Calculated properties

[DFT (PBE)] InGaSSe, 2D sheet, +0.75% in-plane biaxial strain (remark: doubtful): electron affinity = 4.79 eV
[DFT (PBEsol)] GeSe (germanium selenide), 2D sheet, -3% in-plane biaxial strain: electron affinity = 3.38 eV